amorphous Si$_{3}$N$_{4}$ with 4.3 NH$_{2}$ and 4.3 NH per 100 Å² of surface, bis(ethylcyclopentadienyl)ruthenium adsorbed, 1.16 nm² surface unit cell, gas-phase pressure of 10 Pa by transition-state theory on optB88-vdW//r2SCAN+rVV10 (remark: not checked against measurements; crowded by its periodic images; one patch of a glass that a learned potential made; the slab has a lower form) => log10 of the equilibrium fractional coverage by the intact molecule at 250 °C, ignoring reactions -4.1
OH-terminated amorphous SiO$_{2}$ (4.1 OH nm⁻²), H2O adsorbed on a full inhibitor layer of pivalic acid (bound by tBuCOOH + OH* → C5H9O2* + H2O; 2.8 per nm²), 1.45 nm² surface unit cell, gas-phase pressure of 10 Pa by transition-state theory on rev-vdW-DF2//r2SCAN+rVV10 (remark: r2SCAN+rVV10 missed its lab check on layers' densities and losses; one patch of a glass that a learned potential made; the slab has a lower form) => log10 of the equilibrium fractional coverage by the intact molecule at 250 °C, ignoring reactions -6.5